We ran revTPSS on polar orthorhombic ZrO$_{2}$ (+3% biaxial strain in the (010) plane) and found that its CBM effective mass is 1.35 m₀.
When Si$_{2}$H$_{2}$Cl$_{4}$ (P2$_{1}$/c, No. 14) (+1.5% uniaxial strain along [001]) is calculated with LDA (remark: doubtful), the CBM effective mass is 1.65 m₀.
We ran HSE06+D3 on CH2Br2 (C2/c) and found that its CBM effective mass is 0.82 m₀.
We ran GGA-PBEsol on Be2Zn3Se3Te2 (Cm) and found that its CBM effective mass is 0.15 m₀.
We ran GAM on MgBi$_{2}$O$_{4}$ (C2/m, No. 12) and found that its CBM effective mass is 0.66 m₀.
We ran PBEsol+D3(BJ) on C6Cl4S4 (P21/c) and found that its CBM effective mass is 1.45 m₀.
We ran GGA-PBEsol on Mg$_{2}$YTaO$_{6}$ (R3, No. 146) and found that its CBM effective mass is 1.73 m₀.
When Cd$_{2}$Pb$_{2}$S$_{2}$SeTe (Amm2, No. 38) is calculated with mBJ, the CBM effective mass is 0.54 m₀.
We ran GGA-PBEsol on LuSc$_{3}$C$_{3}$ (Cc, No. 9) (remark: doubtful: the gap is so narrow that the bands may be inverted) and found that its CBM effective mass is 0.09 m₀.
When Ga$_{3}$Se$_{2}$S (P3m1, No. 156) is calculated with SG4, the CBM effective mass is 0.17 m₀.
When Zn$_{4}$O$_{3}$S (I-42m, No. 121) is calculated with TASK, the CBM effective mass is 0.23 m₀.
We ran r²SCAN on Sr$_{2}$ZrPbO$_{6}$ (R3, No. 146) (remark: doubtful) and found that its CBM effective mass is 0.47 m₀.
When Cu$_{2}$ZnCdGa$_{2}$S$_{6}$ (P1, No. 1) (+2.4% biaxial strain in the (001) plane) is calculated with GGA-PBEsol, the CBM effective mass is 0.10 m₀.
We ran GGA-PBEsol on LuScTa$_{2}$O$_{8}$ (P2, No. 3) (+0.75% biaxial strain in the (100) plane) and found that its CBM effective mass is 1.71 m₀.
We ran HSE on LaTaN$_{2}$O (Fmmm, No. 69) (-3% uniaxial strain along [100]) (remark: doubtful) and found that its CBM effective mass is 0.29 m₀.
We ran AM05 on ordered ZnS$_{0.25}$Se$_{0.75}$ (Amm2, No. 38) (-1.5% uniaxial strain along [010], other dimensions held) and found that its CBM effective mass is 0.12 m₀.
When Tl$_{4}$C$_{2}$SeS$_{5}$ (C2, No. 5) is calculated with GGA-PBEsol (remark: doubtful), the CBM effective mass is 1.53 m₀.
We ran GLLB-SC on CO$_{2}$-III (Cmce, No. 64) and found that its CBM effective mass is 0.76 m₀.
When Ca$_{2}$GeS$_{4}$ (P2$_{1}$/m, No. 11) is calculated with TASK, the CBM effective mass is 0.90 m₀.
We ran r²SCAN on calcite-type ZnCO$_{3}$ and found that its CBM effective mass is 0.67 m₀.
We ran HSE06+D3 on C$_{2}$H$_{8}$AtN (C2/m, No. 12) and found that its CBM effective mass is 0.66 m₀.
When α-Bi$_{2}$SeO$_{5}$ (Aem2, No. 39) (+1.8% shear strain between [001] and [100]) is calculated with rVV10, the CBM effective mass is 0.63 m₀.
When Cs$_{3}$Cl$_{2}$Br (P-3m1, No. 164) is calculated with GGA-PBEsol, the CBM effective mass is 0.39 m₀.
We ran LDA on C24H16S2 (P21/c) and found that its CBM effective mass is 2.07 m₀.
When C$_{22}$H$_{24}$S$_{2}$ (P-1, No. 2) (at 2 GPa) is calculated with mBEEF (remark: doubtful: the result may owe much to the strain of another method's geometry), the CBM effective mass is 5.56 m₀.
We ran MS2 on CdZrSi2O7 (C2) and found that its CBM effective mass is 0.53 m₀.
We ran GGA-PBEsol on MoAlF6 (Fm-3m) (remark: doubtful) and found that its CBM effective mass is 4.71 m₀.
When AgBC$_{4}$N$_{4}$ (P-43m, No. 215) is calculated with WC, the CBM effective mass is 2.79 m₀.
We ran GGA-PBEsol on SbAl$_{3}$N$_{4}$ (Cm, No. 8) and found that its CBM effective mass is 0.56 m₀.
We ran r²SCAN on Ti$_{4}$Co$_{3}$IrSb$_{4}$ (P-43m, No. 215) and found that its CBM effective mass is 1.71 m₀.
We ran LDA on RuO$_{4}$ (C2/c, No. 15) and found that its CBM effective mass is 2.70 m₀.
We ran GGA-PBEsol on AgSc3As2Te2 (P-4m2) and found that its CBM effective mass is 0.88 m₀.